DFT results

[r²SCAN+rVV10] Bi_6 cluster on monolayer WSe2, most stable horizontal arrangement (remark: the program warned about an electronic state): smallest Bi-Bi separation within the cluster = 2.85 angstrom, distance to the nearest surface Se atom = 3.56 angstrom, net Bader charge of the cluster = 0.28 e, μ_spin(cluster), Hirshfeld = 0.1 μB, E_adh (vs. isolated cluster at its as-adsorbed geometry, positive if bound) = 1.38 eV
[PBEsol] Bi_4/θ-TaN(0001)-Ta (clean surface, Ta-terminated), most stable horizontal arrangement: smallest Bi-Bi separation within the cluster = 3.44 angstrom, distance to the nearest surface Ta atom = 2.90 angstrom, net Bader charge of the cluster = -1.27 e, μ_spin(cluster), Hirshfeld = 0.0 μB, E_adh (vs. isolated cluster at its as-adsorbed geometry, positive if bound) = 15.85 eV
[r²SCAN+rVV10] supported Bi_3 cluster on bare α-Al2O3(0001), most stable horizontal arrangement (remark: the flat form isn't level): smallest Bi-Bi separation within the cluster = 2.93 angstrom, distance to the nearest surface O atom = 2.41 angstrom, net Bader charge of the cluster = 0.09 e, μ_spin(cluster), Hirshfeld = 0.8 μB, E_adh (vs. isolated cluster at its as-adsorbed geometry, positive if bound) = 2.02 eV
[r²SCAN+rVV10] supported Bi_2 cluster on bare m-HfO2(-111), most stable structure that is 3D or stands on the surface: smallest Bi-Bi separation within the cluster = 2.64 angstrom, distance to the nearest surface O atom = 2.66 angstrom, net Bader charge of the cluster = 0.05 e, μ_spin(cluster), Hirshfeld = 0.1 μB, E_adh (vs. isolated cluster at its as-adsorbed geometry, positive if bound) = 0.54 eV
[r²SCAN+rVV10] Bi_3 cluster on graphene, most stable structure that is 3D or stands on the surface: smallest Bi-Bi separation within the cluster = 2.87 angstrom, distance to the nearest surface C atom = 3.74 angstrom, net Bader charge of the cluster = 0.05 e, μ_spin(cluster), Hirshfeld = 1.0 μB, E_adh (vs. isolated cluster at its as-adsorbed geometry, positive if bound) = 0.38 eV
[r²SCAN+rVV10] 5-atom Bi nucleus on a Ru(0001) substrate, most stable horizontal arrangement: smallest Bi-Bi separation within the cluster = 3.30 angstrom, distance to the nearest surface Ru atom = 2.67 angstrom, net Bader charge of the cluster = 0.91 e, μ_spin(cluster), Hirshfeld = 0.0 μB, E_adh (vs. isolated cluster at its as-adsorbed geometry, positive if bound) = 16.80 eV
[r²SCAN+rVV10] 2-atom Bi nucleus on H-terminated Si(111) (1 H per top Si), most stable structure that is 3D or stands on the surface: smallest Bi-Bi separation within the cluster = 2.66 angstrom, distance to the nearest surface H atom = 3.19 angstrom, net Bader charge of the cluster = 0.04 e, μ_spin(cluster), Hirshfeld = 0.0 μB, E_adh (vs. isolated cluster at its as-adsorbed geometry, positive if bound) = 0.20 eV
[r²SCAN+rVV10] 4-atom bismuth nucleus on the clean AlN(10-10) surface, most stable structure that is 3D or stands on the surface: smallest Bi-Bi separation within the cluster = 2.91 angstrom, distance to the nearest surface N atom = 2.25 angstrom, net Bader charge of the cluster = -0.22 e, μ_spin(cluster), Hirshfeld = 0.0 μB, E_adh (vs. isolated cluster at its as-adsorbed geometry, positive if bound) = 4.90 eV
[RPBE] 2-atom Bi nucleus on a Co(0001) substrate, most stable horizontal arrangement: smallest Bi-Bi separation within the cluster = 3.32 angstrom, distance to the nearest surface Co atom = 2.64 angstrom, net Bader charge of the cluster = 0.26 e, μ_spin(cluster), Hirshfeld = 0.3 μB, E_adh (vs. isolated cluster at its as-adsorbed geometry, positive if bound) = 4.73 eV
[PBEsol] 4-atom Bi nucleus on a Ti(0001) substrate, most stable horizontal arrangement (remark: the program warned about an electronic state; the slab's magnetism may be an artefact): smallest Bi-Bi separation within the cluster = 3.34 angstrom, distance to the nearest surface Ti atom = 2.68 angstrom, μ_spin(cluster), Hirshfeld = 0.0 μB, E_adh (vs. isolated cluster at its as-adsorbed geometry, positive if bound) = 13.63 eV
[r²SCAN+rVV10] 2-atom Bi cluster on a single sheet of h-BN, most stable horizontal arrangement: smallest Bi-Bi separation within the cluster = 2.67 angstrom, distance to the nearest surface N atom = 3.68 angstrom, net Bader charge of the cluster = 0.05 e, μ_spin(cluster), Hirshfeld = 0.0 μB, E_adh (vs. isolated cluster at its as-adsorbed geometry, positive if bound) = 0.34 eV